thermal ALD of Ir on Ir(100) from Ir(C2H4)2Cp, then O3, then H2, doses: 10 Pa for 2 s then 100 Pa for 10 s then 100 Pa for 10 s, with 5 s purges | a mean-field microkinetic model on RPBE//rev-vdW-DF2 (worse than guessing on published processes) (remark: this model missed its lab check; the model has no sink for the precursor's carbon, so any that stays limits growth; etching; that may be false, as this functional puts deposition too far uphill; etching may be this functional's error) | net Ir growth per cycle (100 °C): -1500 atoms/nm² | net Ir growth per cycle (200 °C): -1.5e+07 atoms/nm² | net Ir growth per cycle (300 °C): -1.2e+07 atoms/nm² | net Ir growth per cycle (400 °C): -1e+07 atoms/nm²